First-principles data

[DFT (r2SCAN)] zinc nickel chromium sulfide (ZnNiCr4S8) (F-43m), neutral nickel vacancy, Ni-rich: formation energy E_f = 1.7 eV
[DFT (r2SCAN)] Nb3WIr4 (Pmmm), neutral Ir vacancy, site 1f at 0.5 0.5 0, Ir-rich: unrelaxed defect formation energy = 3.56 eV, net magnetic moment change Δμ = 0.0 μB
[DFT (r2SCAN)] Nd2NCl3 (Pbcn), (110) face, top layer half a layer of Cl, then Cl: outward relaxation of surface Cl atoms relative to the slab center = -0.21 Å
[r2SCAN+rVV10 with HSE06 band edges] Cd2GeSiAs4 (I-4), Si on Ge's site, in the growth that favours it most: formation energy ΔE_f with the Fermi level at the center of the bandgap = 0.03 eV
[CCSD(T) embedded in RPA+] corundum Al2O3, sulfur interstitial migration, q = +2 (remark: this method missed its lab check): energy barrier for migration in three dimensions = 2.30 eV
[r2SCAN with HSE06 band edges] CaZr2TeO8 (Cmmm), calcium-on-zirconium antisite: number of unpaired electrons (q = 0) = 0.00, number of unpaired electrons (q = -1) = 1, number of unpaired electrons (q = -2) = 0.00
[DFT (r2SCAN)] strontium zirconium oxide (Sr6ZrO8) (Fm-3m), (210) face, top layer O, then Sr2ZrO2, from the bulk band edges: ionization potential = 4.9 eV
[r2SCAN with HSE06 band edges] beta-AgAlO2, magnesium-for-aluminum substitution, in equilibrium with the phases into which the crystal would decompose (remark: further charges may be stable): E_form at the VBM (q = 0) = 1.48 eV, E_form at the VBM (q = -1) = 2.78 eV
[r2SCAN+rVV10 with HSE06 band edges] stibnite Sb2S3, antimony vacancy, site 4c at 0.03 0.25 0.17, in the growth that favours it most (remark: further charges may be stable): E_form at the VBM (q = +3) = -0.11 eV, E_form at the VBM (q = +2) = 0.14 eV, E_form at the VBM (q = +1) = 0.20 eV, E_form at the VBM (q = 0) = 1.49 eV, E_form at the VBM (q = -1) = 1.94 eV, E_form at the VBM (q = -2) = 3.10 eV
[r2SCAN+rVV10] TiSn(PO4)2 (P21/m): E_f = -2.5 eV per atom
[hybrid DFT (HSE06)] zinc-blende GaAs (F-43m), pair made of a beryllium-for-gallium substitution and an arsenic vacancy (remark: shallow levels aren't counted): q_max (most positive stable charge) = 2 e
[r2SCAN with HSE06 band edges] alpha-Bi2Mo3O12, native bismuth interstitial (remark: further charges may be stable): PL band width W(300 K) for hole capture by the +2 state = 0.63 eV
[DFT (r2SCAN)] LuCo2Ge2 (I4/mmm), (103) surface, ending in Co over Ge: magnetization integrated within the sphere around each topmost Co atom = 1.70 μB
[r2SCAN with HSE06 band edges] ordered Ga0.5Al0.5N (Pmc21), nitrogen vacancy, site 2b at 0.5 0.34 0.87 (remark: further charges may be stable): zero-phonon line (ZPL) for electron capture at q = +2 = 3.69 eV, relaxation energy for electron capture in charge state +2 = 1.01 eV, average phonon energy for electron capture in charge state +2 = 46 meV, S (Huang–Rhys, lower bound) for e⁻ capture at q = +2 = 22.0, classical activation energy for non-radiative electron capture by a centre of charge +2 = 1.78 eV, vertical emission energy for radiative electron capture by the +2 state = 2.68 eV
[r2SCAN+rVV10 with HSE06 band edges] Tl2GeSe3 (P-1), germanium-on-selenium antisite, site 2i at 0.48 0.6 0.74, in the growth that favours it most (remark: further charges may be stable): E_form at the VBM (q = +4) = 1.28 eV, E_form at the VBM (q = +3) = 1.01 eV, E_form at the VBM (q = +2) = 0.89 eV, E_form at the VBM (q = +1) = 1.41 eV, E_form at the VBM (q = 0) = 2.11 eV, E_form at the VBM (q = -1) = 3.22 eV
[r2SCAN with HSE06 band edges] zirconium rhodium antimonide (ZrRhSb) (F-43m), nitrogen-for-antimony substitution: 0–0 transition energy for hole capture starting from charge state -2 = 0.79 eV, relaxation energy E_rel (hole capture, initial charge -2) = 0.18 eV, mean energy of the phonons coupled to hole capture by a centre of charge -2 = 15 meV, lower-bound Huang-Rhys factor for capture of a hole by the defect with charge -2 = 11.9, classical barrier ΔE_b for non-radiative hole capture in the -2 charge state = 0.52 eV, luminescence band maximum for radiative capture of a hole by the defect with charge -2 = 0.61 eV
[DFT (r2SCAN)] gamma-TiAl (P4/mmm), dilute Ga solute (remark: it replaces Al; with a chemical potential of -0.74 eV for the replaced atom): E_sol relative to the pure solute element = -0.89 eV
[r2SCAN+U] cesium vanadium fluoride (CsVF4) (P2/c), (10-1) face, top layer half a layer of Cs2F2, then 3 F, from the bulk band edges: ionization potential = 4.2 eV
[r2SCAN with HSE06 band edges] rubidium thorium molybdenum oxide (Rb4ThMo4O16) (C2/c), yttrium-for-thorium substitution: number of unpaired electrons (q = +1) = 0.00, number of unpaired electrons (q = 0) = 1, number of unpaired electrons (q = -1) = 0.00
[DFT (r2SCAN)] potassium iridium fluoride (KIrF6) (R-3), (01-12) face, top layer F, then F: outward relaxation of surface F atoms relative to the slab center = -0.06 Å
[DFT (r2SCAN)] C-type Y2O3, pair made of a germanium-for-yttrium substitution and a germanium-for-yttrium substitution: metastable trap level E_t − E_v (+2/+1) = 3.05 eV, metastable trap level E_t − E_v (+1/0) = 2.13 eV, metastable trap level E_t − E_v (0/-1) = 3.78 eV, metastable trap level E_t − E_v (-1/-2) = 2.96 eV, metastable trap level E_t − E_v (-2/-3) = 4.43 eV
[r2SCAN+rVV10] Sb2AsS2 (C2/m), electron self-trapping (remark: no self-trapped carrier was found): self-trapping energy E_ST = 0.00 eV
[PBE0] monoclinic ZrO2 (P21/c), pair made of a titanium-for-zirconium substitution and a fluorine interstitial defect (remark: the host may rearrange around Ti_Zr–F_i(0); Ti_Zr–F_i can rearrange into a lower defect): trap level E_t − E_v (0/-1) = 1.72 eV
[r2SCAN with HSE06 band edges] zinc-blende BeSe (F-43m), native selenium interstitial: emission FWHM at 300 K for electron capture in charge state +1 = 0.33 eV
[DFT (r2SCAN)] PrP3O9 (C2221), (010) surface, ending in 2 O over 2 P, from the bulk band edges (remark: 4f levels left out): electron affinity (EA) = 4.1 eV
[r2SCAN with HSE06 band edges] antiperovskite Na3OCl, chlorine vacancy, in the growth that favours it most: formation energy ΔE_f with the Fermi level at the center of the bandgap = -0.52 eV
[r2SCAN+rVV10] HgCd3Te4 (P-4m2), (001) surface, ending in half a plane of Hg over Te: scalar surface stress ½ Tr f (positive if tensile) = 0.2 N/m
[r2SCAN+rVV10 with HSE06 band edges] rhombohedral GeTe, silicon-for-germanium substitution, in the growth that favours it most: E_form at the VBM (q = 0) = 0.69 eV, E_form at the VBM (q = -1) = 1.74 eV, E_form at the VBM (q = -2) = 2.64 eV
[r2SCAN+rVV10] strontium bismuth tin sulfide (SrBi2SnS6) (R3), (10-11) face, top layer half a layer of S, then Sn, from the bulk band edges: electron affinity (EA) = 4.7 eV
[hybrid DFT (HSE06)] bismuth titanium oxide (Bi12TiO20) (I23), (110) face, top layer half a layer of Bi, then 3 O, from the bulk band edges: electron affinity (EA) = 2.6 eV
[DFT (r2SCAN)] ordered Ba0.25Sr0.75O (Pm-3m), (210) face, top layer Sr2O2, then BaSrO2 and, on the other side, top layer BaSrO2, then Sr2O2: averaged surface energy E_surf = 0.78 J/m^2, E_CBM − E_SS (lowest unoccupied surface state) = 0.56 eV, average tensile surface stress (τ_11 + τ_22)/2 = 0.8 N/m
[r2SCAN with HSE06 band edges] Ca4SiN4 (P21/c), samarium-for-calcium substitution, site 4e at 0.05 0.08 0.38 (remark: 4f levels left out): trap level E_t − E_v (+1/0) = 2.43 eV, trap depth E_c − E_t (+1/0) = 0.03 eV